Calculations on a nanosheet of Fe2SSe (+1.5% uniaxial strain along the shortest lattice vector) with PET-OMat-S+D3(BJ) (machine-learned potential) yield a strain energy of 0.877 meV/atom and a 2D uniaxial stress σ (positive in tension) of 0.622 N/m.